rev-vdW-DF2 run on CH₂C(CH)N* on Al/Cu-terminated θ-CuAl₂(101) finished: shortest bond from adsorbate C to surface Cu = 1.99 Å, shortest bond from adsorbate C to surface Al = 2.10 Å, shortest bond from adsorbate N to surface Al = 1.91 Å, C-H bond length within the adsorbate = 1.10 Å, longest C-C bond length within the adsorbate = 1.45 Å, C-N bond length within the adsorbate = 1.40 Å